Calculated properties

[PBEsol on rescaled r²SCAN geometries] Ru (space group P63/mmc), cleavage through a sheet of Co on Ru sites in the (0001) plane, 3.95 Co per nm² or 1 per 4 primitive cells of the plane, neutral cell, cut between atomic planes 2.13 Å apart (remark: the same calculation in r2SCAN missed its lab check; may be of another magnetic state): change in relaxed work of separation per Co atom (bulk-to-surface segregation energy, negative if embrittling) = -0.22 eV, relative change in relaxed W_sep vs. the pure crystal = -2.3 %